crystal  symmetry  case  functional  remark  result
K₂N₂F  C2/m  -  rMS-RPBEl  -  electronic density of states near the Fermi level (within about 0.2 eV) 0.465 states/eV per atom
Hf-W-Al compound Hf₂WAl₃  R3̄m  -  DFT-r2SCAN  -  E_f -0.40 eV/atom
CaRuB  P4/nmm  neutral Ru vacancy, 24-atom cell, from the pure elements  DFT-HSE06  doubtful: it includes the strain energy of another functional's geometry  energy of formation 3.40 eV
magnesium boronitride  P6₃/mmc  Se-on-B substitution, x_Se = 25%  B3LYP  doubtful  total magnetization of the cell 0.500 μB; max. atomic spin moment ms 0.112 μB
Mo-Ir compound MoIr₂  I4₁/amd  (001) facet, slab thickness = 11.5 Å  DFT-PBEsol  -  work function Φ 5.10 eV
Ca-Mg-Sc compound Ca₄Mg₅Sc  P4/mmm  (110) facet, slab thickness = 10.7 Å  mBEEF  -  electronic density of states near the Fermi level (within about 0.2 eV) 0.830 states/eV per atom
Zr-V-Al compound Zr₂V₃Al  R3̄m  Zn-on-Al substitution, substitution level 1/4  GAM  -  electronic density of states near the Fermi level (within about 0.4 eV) 1.597 states/eV per atom
zirconium nickel arsenide ZrNi₅As  P4/mmm  neutral As vacancy, 28-atom supercell  DFT-r2SCAN  -  electronic density of states near the Fermi level (within about 0.4 eV) 0.341 states/eV per atom
Mg-Ag-Zn compound Mg₅Ag₅Zn₂  C2/m  neutral Ag vacancy (13-fold site), 36-atom supercell  DFT-PBEsol  -  electronic density of states near the Fermi level (within about 0.4 eV) 0.303 states/eV per atom
Nb-Mo compound NbMo₂  I4/mmm  (001) facet, slab thickness = 14.3 Å  DFT-HSE06  -  work function Φ 3.78 eV
Hf3S4Te2  P3m1  neutral Hf vacancy (site 3 of 3), 36-atom cell  r²SCAN+D3(BJ)  doubtful: the cell, or its vacuum, may be too small for this result  average outward breathing displacement of the defect's nearest neighbours -0.025 Å; maximum host-atom displacement 0.377 Å
Sb₄SeTe₅  Imm2  -  SCAN+rVV10  -  electronic density of states near the Fermi level (within about 0.2 eV) 0.639 states/eV per atom
RaCaScSbO6  F-43m  -  DFT-r2SCAN  -  average volume per atom 13.6 Å^3/atom
LaH₆P₃O₁₂  P3  -  DFT (LDA)  -  calculated maximum bandgap in the neighbourhood of the Fermi energy 5.365 eV; calculated E_gap (HOMO-LUMO) 5.365 eV
iron cobalt gallium carbide Fe₂CoGaC  P2/m  S-on-C substitution, substitution level 1/6  DFT-HSE06  doubtful  substitution energy E_sub 0.07 eV
FePd2Ni5  I4/mmm  neutral Ni vacancy (next to 4 Fe and 8 Ni), 32-atom cell  DFT-r2SCAN  -  average outward breathing displacement of the defect's nearest neighbours -0.037 Å; maximum host-atom displacement 0.063 Å